At the r2SCAN level, Y3AgZn2(101) surface (P4/mmm, #123) (10.1 Å thick) shows a D(E) averaged from about 0.2 eV below to about 0.2 eV above EF of 0.907 states/eV per atom.

At the MS-PBEl level, Cu4Zn4Al (I4/mmm, #139) shows a D(E) averaged from about 0.2 eV below to about 0.2 eV above EF of 0.223 states/eV per atom.